DFT results

orthorhombic GdLiSi2N4 (012) (Pca2_1)
functional: DFT (r2SCAN)
surface energy per unit area: 1.78 J/m^2